Calculations on an M-phase (P21/c) Hf0.5Zr0.5O2 (-111) film with 5 layers of metal ions and vacuum on both sides (alternating Hf and Zr planes, -3% biaxial strain, clean surfaces) with one-shot HSE06 on r2SCAN+rVV10 orbitals and geometries (remark: this method missed its lab check; the k-mesh can miss a band edge) yield an ionisation energy (from the bulk band edge, face with the higher vacuum level) of 8.32 eV and an ionisation energy (from the bulk band edge, face with the lower vacuum level) of 8.24 eV. With optB86b-vdW on r2SCAN geometries, we obtain for Si at an interstitial site (Si_i) in NbN (#187) (remark: not checked against measurements) a solution energy (against bulk Si) of 8.20 eV. Calculations on a 3-layer MoSe2 slab with the stacking sequence AbA-CaC-AbA (stacking listed bottom to top, anions in uppercase) with rev-vdW-DF2 with spin-orbit coupling (remark: not checked against measurements) yield a valence band maximum relative to the vacuum above (at Γ) of -5.284 eV, a share of the valence band maximum on layer 1 from the bottom of 21 %, a share of the valence band maximum on layer 2 from the bottom of 57 %, a share of the valence band maximum on layer 3 from the bottom of 21 %, a conduction band minimum relative to the vacuum above (at 0.56 of the way from Γ to K) of -4.289 eV and a share of the conduction band minimum on layer 1 from the bottom of 23 %. With HSE06 ΔSCF, we obtain for a Si atom (bonded to 1 O at 1.59 Å and 3 N at 1.67 to 1.93 Å; 0.0 Å from the defect's centre; 1.9 Å into the amorphous Si3N4 from the interface) at a Si dangling bond (backed by two N and one O) (charge +1; 1.9 Å into the amorphous Si3N4 from the interface) in a stack of SiO2 film on Si3N4 (remark: atoms' shifts narrowly missed their lab check; one small model of the interface; the frozen core made Si's shifts 12% too large in test molecules) a core-level Si 2p binding-energy shift (relative to the same atom without the defect) of 1.49 eV. With transition-state theory on rev-vdW-DF2 on r2SCAN+rVV10 geometries, we obtain for one CO2 molecule in porous methylated silica glass (SiCOH) containing two CH3 groups per three Si (modeled by Si27C18O45H54) (remark: not checked against measurements; the glass is a bond-switching model; may hold only below about 10^5 Pa; uncertain by an order of magnitude or more; a real film may be far more permeable; in some cells the gas only turns or shifts at the saddle, or the top is approximate, as no saddle converged, or a lower path may be missing, or one of the path's saddles is unconfirmed, so the barrier may be too low) a log10 of the permeability in mol/(m s Pa) (dilute gas, 25 °C, median over 5 cells) of -11.5. Calculations on Ni(Me-amd)2 adsorbed on Ni-terminated δ-Ni2Si(100) (axes b < a < c) (Me-amd: N,N'-dimethylacetamidinate) with optB88-vdW//rev-vdW-DF2 (remark: the same calculation in rev-vdW-DF2 missed its lab check) yield an adsorption energy (negative if bound) of -4.39 eV and a formation energy (against Ni(s), CH4(g), NH3(g) and H2(g)) of 5.82 eV. Calculations on RuH2(PF3) on Al-precovered (7.4 nm⁻²), Al-terminated RuAl(100) (surface cell area 1.07 nm²) with r2SCAN+rVV10//rev-vdW-DF2 (remark: the same calculation in rev-vdW-DF2 missed its lab check on clean surfaces) yield a formation energy (against Ru(s), HF(g), PH3(g) and H2(g)) of -4.76 eV and a change in adsorption energy from the clean surface (positive if weaker) of -1.14 eV. With LAK + Landauer transport, we obtain for a junction of two C40-phase TaSi2(0001) electrodes separated by a layer of O with an areal density of 6.7 atoms nm⁻² (stacking from bottom to top, close-packed rows parallel) (remark: the same calculation in r2SCAN missed its lab check on sharp joins of pure metals; an idealized interface; a lower structure may exist) a specific resistance of 6.80 fΩ m², a mean electron reflection probability of 69.6 % and a Landauer conductance per area of 0.1024 ×10¹⁵ S/m². Calculations on an O vacancy in a stack of amorphous SiO2 sandwiched between Ru(0001) electrodes, with an excess of 1.1 O per nm² (amorphous SiO2 region, 10.3 Å away from the last atomic plane of the electrode at interface 2, bonded to 2×Si, 10.5×10¹³ cm⁻²) with LAK (remark: one site in one model; not checked against measurements) yield a formation energy at the electrode's Fermi level (against O2 molecules) of 5.67 eV, a scavenging energy to move this site's O into the electrode (negative if favourable) (between the electrode's inner atoms) of 6.53 eV and an energy to move this site's O to the nearer interface (negative if favourable) of 2.80 eV. With DFT-r2SCAN, we obtain for Hf replacing Ni (Hf_Ni) in NiAl (#221) a relaxation volume (216-site supercell) of 16.7 Å³, a distance from the defect atom to the nearest Al atom of 2.68 Å and a Bader charge of the Hf defect atom of 0.86 e. With DFT-r2SCAN, we obtain for CsAgCl3 (#139) (geometry optimized at the r²SCAN level) (remark: without dispersion, so weakly bound layers or chains may lie too far apart) a ballistic conductance per area (across the (001) plane) of 0.0596 ×10¹⁵ S/m², a ballistic conductance per area (across the (100) plane) of 0.127 ×10¹⁵ S/m², a ballistic conductance per area (across the (110) plane) of 0.121 ×10¹⁵ S/m², a ballistic conductance per area (across the (101) plane) of 0.117 ×10¹⁵ S/m² and a ballistic conductance per area (across the (111) plane) of 0.120 ×10¹⁵ S/m². With DFT-HSE06, we obtain for a vacancy of C next to interstitial H in 3C-SiC (F-43m) (in its lowest form at each charge) (remark: not checked against measurements) a lowest principal value of the elastic dipole (positive if it expands the crystal) (charge 0) of -12.2 eV, a middle principal value of the elastic dipole (positive if it expands the crystal) (charge 0) of 7.0 eV and a highest principal value of the elastic dipole (positive if it expands the crystal) (charge 0) of 10.6 eV. Calculations on a Si atom (bonded to 2 F, and to 2 Si of the surface) of intact adsorbed SiF2 on clean Si(100)-p(2×2) with buckled dimers (areal coverage of 0.85 per square nanometer) with HSE06 ΔSCF on r2SCAN+rVV10 geometries (remark: its lab check passed, but had no case like this) yield a core-level Si 2p3/2 binding energy (from the vacuum level of the adsorbate-free surface, calibrated to one measured line) of 106.64 eV and a core-level Si 2p3/2 binding-energy shift (relative to the substrate's own line) of 2.34 eV. With PBE0-D3(BJ)//ωB97X-D3(BJ), we obtain for the gas-phase dissociation 1-C4F8 → CF2CFCF2CF2 + F (parent molecule: octafluoro-1-butene) (remark: not checked against measurements) a bond dissociation energy at 0 K of 5.17 eV. Calculations on Sb replacing Ga (Sb_Ga) in GaN (+1 charge state, S = 1/2, near-C3v symmetry) with PBEsol on HSE06 geometries yield a net spin on all the Ga atoms of 0.09 electrons, a net spin on all the N atoms of 0.72 electrons and a net spin on all the Sb atoms of 0.18 electrons. Calculations on the gas-phase dissociation Zr(OMe)2 → Zr(OMe) + OCH3 with CCSD(T)//ωB97X-D3(BJ) (remark: not checked against measurements; a ground state's spin is unsure) yield a bond dissociation energy at 0 K of 4.92 eV. Calculations on the gas-phase dissociation tBuSH → CH3C(CH2)(CH3)SH + H (parent molecule: tert-butanethiol) with r2SCAN-D4//ωB97X-D3(BJ) (remark: not checked against measurements) yield a bond dissociation energy at 0 K of 4.03 eV. With r2SCAN+rVV10, we obtain for the band of the torsion of OH bonded to Si (2 modes per cell) at the reacting site after the step O-H* + Hf(OMe)4 → O-Hf(OMe)3* + MeOH on α-cristobalite SiO2(101) with 4.9 single silanols per nm² (1.6 nm² cell) (remark: not checked against measurements; the product may have lower forms) an infrared intensity (per cell, field normal to the surface) of 15 km/mol. With DFT (LDA), we obtain for monoclinic P21/c Hf0.5Zr0.5O2 with 3.12% Si substitution on the cation sublattice and 1.56% uncompensated vacancies on the O sublattice (stress-free, Zr16Hf15SiO63 SQS supercell, one configuration) (remark: not checked against measurements) an energy relative to the polar Pca21 phase of -30.3 meV per formula unit. With rev-vdW-DF2, we obtain for an ordered monolayer of the amine C8H19N (R-NH2 → RNH2*, R = octyl) on pristine W(110) (packing density 4.72 molecules/nm², 1 per supercell) (remark: this kind of calculation missed its lab check) a monolayer thickness (from the uncoated surface's top atom to the molecules', not counting H) of 11.1 Å. Calculations on Si on O's site in ferroelectric LiNbO3 (R3c) (in the growth that favours it most, with chemical potentials relative to the elements of -1.95 eV for Si and -3.56 eV for O) with r2SCAN with HSE06 band edges (remark: not checked against measurements) yield a formation energy with Fermi level at valence band top (charge +4) of -10.74 eV, a formation energy with Fermi level at valence band top (charge +3) of -6.28 eV, a formation energy with Fermi level at valence band top (charge +2) of -2.50 eV, a formation energy with Fermi level at valence band top (charge +1) of 1.86 eV and a formation energy with Fermi level at valence band top (charge 0) of 6.47 eV. Calculations on InP (F-43m) with Cd on 1.56% of the In sites (3.1×10²⁰ cm⁻³) (periodic array of neutral dopants, at the undoped r2SCAN+rVV10 lattice, no spin-orbit coupling) with TASK on r2SCAN geometries (remark: not checked against measurements) yield a band velocity relative to the undoped band's (corrected for the array's band folding, at the Fermi surface) of 0.96, a spectral weight kept by the unfolded band (at the Fermi surface) of 91 %, a share of the band on Cd (at the Fermi surface) of 2.1 % and a share of the band on the replaced atom before doping (at the Fermi surface) of 0.4 %. Calculations on LaRu3Si2 (#191) (geometry optimized at the r²SCAN level) with HSE06 + Boltzmann transport with a constant mean free path (remark: the same calculation in r2SCAN missed its lab check; the mean Hall coefficient's sign depends on the scattering that is assumed; so anisotropic that a polycrystal's value can lie far from the mean) yield an apparent carrier density from the size of the mean Hall coefficient at 295 K of 1.49 ×10²² cm⁻³ and a Hall mobility at 295 K per nm of mean free path of 1.12 cm²/(V s). With B2GP-PLYP-D3(BJ)//ωB97X-D3(BJ), we obtain for electron-impact ion-pair formation from gas-phase CF3CN giving N⁺ and CF3C⁻ (parent molecule: trifluoroacetonitrile) (remark: not checked against measurements) a thermochemical threshold energy at 0 K of 21.20 eV.